Calculated properties

[transition-state theory on optB88-vdW//r2SCAN+rVV10 (no better than guessing on published processes)] bare Mo(110) surface versus an amorphous Si₃N₄ surface with 4.3 NH₂ per nm² and 4.3 NH per nm², initial uptake of MoO2Br2 after the inhibitor (dimethylamino)trimethylsilane (100 Pa; a full layer wherever it stays), precursor supplied at 10 Pa (remark: r2SCAN+rVV10 missed its lab check on sticking probabilities; first steps on ideal surfaces, not a film's selectivity; one patch of a glass that a learned potential made; the slab has a lower form; this approach missed its lab check on selectivity; uptake on Mo(110) may be too high): log10(R_Mo(110)/R_Si₃N₄) for uptake at 250 °C = 0.0, log10(R_Mo(110)/R_Si₃N₄) for uptake at 400 °C = 0.0, log10(R_Mo(110)/R_Si₃N₄) for uptake at 550 °C = 0.1